MeC(NMe)2* + HCOOH* → MeC(NMe)(NHMe)* + HCOO* on Ru(0001), HMe-amd: N,N'-dimethylacetamidine, Me-amd: N,N'-dimethylacetamidinate | harmonic transition-state theory on rev-vdW-DF2 (remark: this method missed its lab check on barriers) | log10 of the forward rate constant in s⁻¹ (200 °C, per site at unit coverages): 10.2 | log10 of the forward rate constant in s⁻¹ (300 °C, per site at unit coverages): 10.3 | log10 of the forward rate constant in s⁻¹ (400 °C, per site at unit coverages): 10.4 | log10 of the backward rate constant in s⁻¹ (300 °C, per site at unit coverages): 6.2
surface reaction HCOOH_ads → HCO_ads + OH_ads over Mo(321) | harmonic transition-state theory on RPBE//rev-vdW-DF2 | log10 of the forward rate constant in s⁻¹ (200 °C): 7.7 | log10 of the forward rate constant in s⁻¹ (300 °C): 8.6 | log10 of the forward rate constant in s⁻¹ (400 °C): 9.3 | log10 of the backward rate constant in s⁻¹ (300 °C, per site at unit coverages): -6.4 | log10 of the reaction probability per collision from the gas (300 °C): -0.1